Calculated properties

According to HSE06 ΔSCF on r2SCAN+rVV10 geometries, an O atom (in CH3O3S; bonded to S) of the adsorbed product of the step OH* + MeSO3H → O3SMe* + H2O on α-cristobalite SiO2(101) with 4.9 single silanols per nm² (coverage 0.61 per nm²) (remark: not checked against measurements; the product may have lower forms) has an O 1s XPS chemical shift from O bound to S in gas-phase methanesulfonic acid (MSA) of -0.23 eV. According to RPBE on rescaled r2SCAN geometries, an isolated 1.83 nm thick (100) slab of tantalum phosphide (I41md) (thickness of 11 atomic planes) (remark: functionals differ widely on its moments) has a N(EF) of 0.207 states/(eV atom). According to r2SCAN+rVV10, initially bare rutile GeO2(110), after replacing 2.8 O per nm² by 2 F each (1.07 nm² cell) (remark: sensitive to the slab's thickness) has a valence band maximum of the slab's upper half relative to vacuum of -9.12 eV and an E_LUMO − E_vac for the upper half of the slab of -5.98 eV. According to r2SCAN ΔSCF on r2SCAN+rVV10 geometries, a surface N atom (bonded to 3 Ga, and to Mo of the adsorbate; 0.1 Å above the adsorbate-free surface's top heavy atom) beside intact adsorbed MoF6 on clean (10-10) surface of GaN (areal coverage of 1.01 per square nanometer) (remark: its lab check passed, but had no case like this; less sure, as electrons probably drifted into a level that the hole pulls down) has an EB(N 1s) (adsorbate-free surface E_vac = 0, calibrated to one experimental line) of 402.71 eV, a N 1s CLS relative to the substrate component of 0.92 eV and a final-state (screening) contribution to the N 1s binding energy shift from the substrate line of -0.01 eV. According to harmonic transition-state theory on r2SCAN+rVV10//rev-vdW-DF2, the reaction Al(CH3)3* → Al(CH3)2* + CH3* on Al-terminated θ-CuAl2(001) precovered with 6.8 I per nm² (1.46 nm² cell) (remark: the same calculation in rev-vdW-DF2 missed its lab check on clean surfaces' barriers; the surface itself rearranges; the layer rearranges into a higher form than its reference, and a lower one may exist; only an estimate, as no saddle converged) has a log10 of the forward rate constant in s⁻¹ at 200 °C of 0.9, a log10 of the forward rate constant in s⁻¹ at 300 °C of 2.5, a log10 of the forward rate constant in s⁻¹ at 400 °C of 3.7 and a base-10 logarithm of the per-site reverse rate constant in s⁻¹ at 300 °C and unit coverages of 2.8. According to HISS, iridium replacing indium in bixbyite indium oxide (Ia-3) (In site with O coordination number 6 and average bond distance 2.18 Å, supercell moment 2 μB for charge +2, 1 μB for charge +1) (remark: the host also self-traps holes; from an extrapolated curve; such barriers missed their lab check, and real ones can be far lower) has a classical hole capture barrier at charge +1 from the configuration coordinate diagram of 0.15 eV. According to rev-vdW-DF2 with spin-orbit coupling, two-layer GaS in parallel orientation (lower layer AbbA, upper layer BccB) (out-of-plane pressure of 4 GPa, stacking labeled bottom to top, anions in uppercase) (remark: not checked against measurements) has an Ev relative to the top-surface vacuum level (maximum at k = 0.17 × ΓM from Γ) of -5.907 eV, a layer 1 character of the valence-band maximum (bottom layer = 1) of 49 %, a layer 2 character of the valence-band maximum (bottom layer = 1) of 51 %, a CBM energy at the M point referenced to the top-surface vacuum level of -4.117 eV, a projected weight of the lowest-energy conduction band state on layer 1 from the bottom of 51 % and a projected weight of the lowest-energy conduction band state on layer 2 from the bottom of 49 %. At the RPBE level, the complex formed by a nickel vacancy and an oxygen interstitial defect in Al3Ni (Pnma) (remark: not checked against measurements; a lower pair with a displaced host atom isn't counted) shows a ΔEf relative to the most stable O site (Al-rich limit set by E_f = 0 for a native defect) of 0.00 eV, a ΔEf relative to the most stable O site (Ni-rich limit set by E_f = 0 for a native defect) of 0.92 eV and a formation energy relative to the most stable O site, at the midpoint of the chemical potential range of 0.07 eV. At the harmonic transition-state theory on RPBE//rev-vdW-DF2 level, the reaction NH* → H* + N* on Si-terminated HfSi(210) (axes b < c < a) shows a log10 of the forward rate constant in s⁻¹ at 200 °C of -3.2, a log10 of the forward rate constant in s⁻¹ at 300 °C of -0.3, a log10 of the forward rate constant in s⁻¹ at 400 °C of 1.8 and a base-10 logarithm of the per-site reverse rate constant in s⁻¹ at 300 °C and unit coverages of 2.7. According to DFT-HSE06, an O vacancy holding one H in amorphous In-Ta oxide (In:Ta = 5:1) (Fermi level at the conduction band minimum, against ½O2 and ½H2) (remark: a learned potential made the glass; not checked against measurements; single trapped electrons weren't searched, and may be lower in hybrids) has a standard deviation of the formation energy over sites, charge state +1 of 0.52 eV. At the DFT-r2SCAN level, a Zn atom (bonded to 4 O; 3.29 Å from the defect) at an O vacancy (charge 0; the missing O was bonded to 3 In; nearest metals In at 2.0 Å, In at 2.3 Å, In at 2.6 Å, Zn at 3.2 Å and Zn at 3.3 Å) in amorphous indium zinc oxide with an atomic In:Zn ratio of 1:1 (remark: such values missed their lab check; a learned potential made the glass; it may ionize in a larger cell; the sign means little, as η is near 1) shows a ⁶⁷Zn NQCC (C_Q) of 26.9 MHz and an asymmetry parameter of the nuclear quadrupole interaction of 0.97. At the LAK ΔSCF on r2SCAN geometries level, an O atom (neighbours Ga at 1.89 Å (which has 5 O), Ga at 1.90 Å (4 O), Zn at 2.02 Å (4 O), Zn at 2.09 Å (4 O); 3.89 Å from the defect) at an O vacancy (charge +2; the missing O was bonded to 2 Ga and 2 Zn; nearest metals Ga at 2.1 Å, Ga at 2.3 Å, Zn at 2.4 Å, Zn at 2.7 Å and Ga at 3.6 Å) in amorphous gallium zinc oxide with an atomic Ga:Zn ratio of 2:1 (remark: not checked against measurements; a learned potential made the glass; without the cell's charged background, about 0.2 eV higher per unit of positive charge) shows an O 1s chemical shift in binding energy, referenced to the average of all O sites in the defect-free film of 0.09 eV. According to rev-vdW-DF2, the band of the bend of OH bonded to Ga and W (the highest in wavenumber of 3 such; 2 modes per cell) at the reacting site after the step O-WF5* + H2O → O-WF4(OH)* + HF (earlier: WF6 binds at O-H and loses F as HF) on amorphous InGaZnO4 with 6.9 OH/nm² (cell area 1.2 nm²) (remark: not checked against measurements; one small patch, and a learned potential made the glass; the product may have lower forms) has a surface-normal component of the infrared intensity per cell of 21 km/mol. At the LDA on r2SCAN+rVV10 geometries level, a free-standing (101)-oriented anatase TiO2 film (I41/amd, 6 cation layers thick) (2×1, no adsorbates, 1 Al_Ti + 1 F_O / 39 Å², dopants in cation layer 2 counted from the surface) (remark: the same calculation in r2SCAN+rVV10 missed its lab check) shows a segregation energy relative to the film center (negative = favorable) of -0.062 eV per Al. According to transition-state theory on r2SCAN+rVV10, a stepped Au(100) surface with a single Bi adatom at a close-packed step (remark: this method missed its lab check on barriers) has a single-path hop rate of a step-attached adatom along the step foot at 25 °C of 400000 s⁻¹, a single-path hop rate of a step-attached adatom along the step foot at 100 °C of 8.8e+06 s⁻¹, a single-path hop rate of a step-attached adatom along the step foot at 250 °C of 3e+08 s⁻¹ and a single-path hop rate of a step-attached adatom along the step foot at 400 °C of 2.1e+09 s⁻¹. According to r2SCAN+rVV10 on rescaled r2SCAN geometries, He bound to the Mo vacancy in Mo3Al (Pm-3n) (remark: not checked against measurements) has a log₁₀(N_vac/N_host) for a trapped He fraction of 0.5 at T = 100 °C of -49.2, a log₁₀(N_vac/N_host) for a trapped He fraction of 0.5 at T = 400 °C of -27.3 and a log₁₀(N_vac/N_host) for a trapped He fraction of 0.5 at T = 800 °C of -17.1. According to binary-encounter-Bethe (BEB) theory on Hartree-Fock orbitals with an ωB97M-V threshold, gaseous AlMe3(OMe2) (name: (dimethyl ether)trimethylaluminium) (remark: this method missed its lab check) has a peak electron-impact TICS of 19.7 Å². According to LAK on r2SCAN geometries, an O atom (neighbours Zn at 2.06 Å (which has 4 O), Zn at 2.08 Å (5 O), In at 2.11 Å (5 O), In at 2.14 Å (4 O); 2.78 Å from the defect) at an O vacancy holding one H (charge 0; as H on metal; the missing O was bonded to 3 In and 1 Zn; nearest metals Zn at 2.3 Å, In at 2.3 Å, In at 2.3 Å, In at 2.6 Å and In at 3.0 Å) in amorphous In-Ga-Zn oxide (In:Ga:Zn = 1:3:6) (remark: a learned potential made the glass; it may ionize in a larger cell; this form is never the stable one in HSE06) has an atomic s spin population ρs in the PAW sphere of 0.007 electrons and a np↑ − np↓ within the atomic PAW sphere of 0.046 electrons. According to DFT-PBEsol, volume diffusion of Ga in fcc Rh (remark: the same calculation in r2SCAN missed its lab check) has an energy of Ga in the substitutional position above its ground-state configuration there of 0.00 eV and a relative energy of the substitutional Ga–vacancy pair on Rh sites, referenced to the most stable Ga state there of 1.93 eV. At the RPBE//rev-vdW-DF2 level, the decomposition of surface-bound HCHO to surface-bound CH2 and O on Mo(110) with 2.9 coadsorbed (CH3)3CN per nm² (surface cell area 1.75 nm²) (remark: any barrier to entering the layer is left out) shows a transition-state energy referenced to the vapor-phase reactant of -0.59 eV. At the HSE06 ΔSCF on r2SCAN+rVV10 geometries level, an N atom (bonded to H and 2 Si; donating an H bond to O) of intact adsorbed SiMe3(NHSiMe3) on clean m-HfO2(001) (areal coverage of 0.95 per square nanometer) (remark: not checked against measurements; the surface is metastable, as it has a lower form; at best metastable, as a reacted form is lower; a bond of the surface opens) shows a shift in N 1s binding energy relative to N bonded to H and 2 Si in SiMe3(NHSiMe3) gas of -0.25 eV. According to rev-vdW-DF2, the reaction SiI2N(C(CH3)(NCH(CH3)2))(CH(CH3)2)* → iPr-amd* + SiI2* on Ni/Si-terminated NiSi(010) (axes b < a < c) (iPr-amd: N,N'-diisopropylacetamidinate) has a nitrogen-silicon distance in the activated complex (bond being broken) of 2.28 angstrom, an imaginary frequency of the transition state (magnitude, rigid slab) of 93 cm^-1, a transition-state net Bader charge of the adsorbate of -0.63 e and a ZPE difference between transition state and initial state of 0.00 eV. According to r2SCAN+rVV10, polar orthorhombic (Pca21) ZrO2 with La on 3.12% of the cation sites and H on 1.56% of the anion sites (stress-free, one quasi-random Zr31LaO63H cell, uniform polarization reversal through the tetragonal structure) has a transition-state cell volume normalized per cation site of 34.31 Å3 and a computed VBM–CBM gap (at the transition state) of 4.53 eV. According to DFT-r2SCAN, cleavage on the (311) plane of MgAl2O4 (Fd-3m) (spinel structure, a cut that shares one atomic plane's atoms between the two sides, with O outermost on both sides) (remark: this cut was chosen for its relaxed work, and a flat one may break fewer bonds; on a k-mesh that may miss the band edges) has a computed bandgap at a rigid opening displacement of 0.15 Å of 5.98 eV, a computed bandgap at a rigid opening displacement of 0.3 Å of 5.54 eV, a computed bandgap at a rigid opening displacement of 0.45 Å of 5.05 eV, a computed bandgap at a rigid opening displacement of 0.51 Å of 4.85 eV, a computed bandgap at a rigid opening displacement of 0.6 Å of 4.55 eV and a computed bandgap at a rigid opening displacement of 0.8 Å of 3.92 eV.